Simulation summary

Q: What does r²SCAN give for the trigonal Ba2Mg(CO3)3(10-10) surface (P31c)?
A: The surface energy σ is 0.65 J m⁻².

Q: What does r²SCAN give for the tetragonal MgPt2Si2(110) surface (P4/nmm) (remark: perhaps lowered by a distortion)?
A: The surface energy σ is 0.91 J m⁻².

Task: estimate the r²SCAN result for the (110) surface of Nb3B2 (P4/mbm).
Answer: surface energy σ 3.46 J m⁻²

Task: estimate the r²SCAN result for the orthorhombic Mn3Fe5(111) surface (Cmmm).
Answer: surface energy σ 2.28 J m⁻²

Task: estimate the r²SCAN result for the cubic Hf6Co23(311) surface (Fm-3m).
Answer: surface energy σ 2.62 J m⁻²

Q: What does r²SCAN give for the tetragonal Zr4Co4Si7(110) surface (I4/mmm) (NSP calculation)?
A: The surface energy σ is 2.32 J m⁻².

Task: estimate the r2SCAN+rVV10 result for the monoclinic CuBeGaSe3(010) surface (Cm).
Answer: surface energy σ 0.56 J m⁻²

Task: estimate the r²SCAN result for the monoclinic HfTa3N6(10-2) surface (P21/m).
Answer: surface energy σ 1.47 J m⁻²

Task: estimate the r²SCAN result for the tetragonal NaTlBi2(100) surface (P4/mmm).
Answer: surface energy σ 0.28 J m⁻²

Q: What does r²SCAN give for the cubic MgPt(210) surface (P213)?
A: The surface energy σ is 1.25 J m⁻².

Q: What does r²SCAN give for the orthorhombic SrGa4Se7(001) surface (Pmn21)?
A: The surface energy σ is 0.45 J m⁻².

Task: estimate the r²SCAN result for the (01-13) surface of Ba5Ta4O15 (P-3m1).
Answer: surface energy σ 0.92 J m⁻²

Task: estimate the r²SCAN result for the orthorhombic Sc2Au(112) surface (Pnma).
Answer: surface energy σ 1.49 J m⁻²

Q: What does r²SCAN give for the tetragonal ScMgCo4B4(001) surface (P4/mmm) (NSP calculation)?
A: The surface energy σ is 1.62 J m⁻².

Q: What does r²SCAN give for the spinel Cu2GeO4(103) surface (I41/amd)?
A: The surface energy σ is 1.27 J m⁻².

Task: estimate the r²SCAN result for the trigonal Sm3Mg2Al(11-20) surface (P-3m1).
Answer: surface energy σ 1.02 J m⁻²

Q: What does r²SCAN give for the (010) surface of Na4Mn2O5 (Fddd)?
A: The surface energy σ is 0.60 J m⁻².

Q: What does r2SCAN+rVV10 give for the monoclinic Cu2Al2Te3S(11-1) surface (C2)?
A: The surface energy σ is 0.54 J m⁻².

Task: estimate the r2SCAN+rVV10 result for the hexagonal CsMgI3(11-20) surface (P63/mmc).
Answer: surface energy σ 0.20 J m⁻²

Q: What does r²SCAN give for the orthorhombic PbUO2(SeO3)2(210) surface (Pmc21) (remark: perhaps lowered by a distortion)?
A: The surface energy σ is 0.35 J m⁻².

Task: estimate the r2SCAN+rVV10 result for the monoclinic Zn5In2Te8(111) surface (P2) (remark: may be polar).
Answer: surface energy σ 0.54 J m⁻²

Q: What does r²SCAN give for the hexagonal TbPt3Zn2(11-20) surface (P63/mmc)?
A: The surface energy σ is 1.46 J m⁻².

Task: estimate the r²SCAN result for the monoclinic ScMo2O6(20-1) surface (P21/c).
Answer: surface energy σ 1.31 J m⁻²

Task: estimate the r²SCAN result for the triclinic Fe4Ti2O9(11-1) surface (P1) (remark: may be polar).
Answer: surface energy σ 1.05 J m⁻²

Task: estimate the r²SCAN result for the (100) surface of Na2HgGeSe4 (I-42m).
Answer: surface energy σ 0.19 J m⁻²

Q: What does r²SCAN give for the (101) surface of Co2C (Pnnm)?
A: The surface energy σ is 1.90 J m⁻².

Q: What does r²SCAN give for the orthorhombic Fe2CoAl2B2(061) surface (Cmmm)?
A: The surface energy σ is 2.11 J m⁻².

Q: What does r²SCAN give for the hexagonal Ti7Ni3(10-10) surface (P63mc) (NSP calculation)?
A: The surface energy σ is 1.91 J m⁻².

Task: estimate the r²SCAN result for the rhombohedral Li7TaO6(0001) surface (R3).
Answer: surface energy σ 0.63 J m⁻²

Q: What does r²SCAN give for the (105) surface of Ba2SrO3 (Immm)?
A: The surface energy σ is 0.53 J m⁻².

Q: What does r²SCAN give for the (210) surface of Mg2SnGeN4 (Pmn21)?
A: The surface energy σ is 1.74 J m⁻².

Q: What does r²SCAN give for the rhombohedral Ca2Pd3Cu(0001) surface (R-3m)?
A: The surface energy σ is 1.19 J m⁻².